Calculated properties

Crystal & Symmetry & Case & Theory & Result \\
\hline
Al$_{2}$PtTi & #123 & fixed TiNiAl$_{2}$ cell & DFT-r2SCAN & average DOS within approximately ±0.2 eV of the Fermi level 0.306 states/eV per atom; mean Fermi speed 4.866 10⁵ m/s \\
RuScSn$_{5}$ & #123 & - & DFT-HSE06 & average DOS within approximately ±0.2 eV of the Fermi level 0.415 states/eV per atom; Hill-averaged shear modulus G$_{H}$ 26.07 GPa; Young's modulus E in the Hill approximation 70.93 GPa; elastic stiffness coefficient c$_{11}$ 118.6 GPa; elastic stiffness coefficient c$_{12}$ 65.83 GPa; elastic stiffness coefficient c$_{13}$ 68.68 GPa \\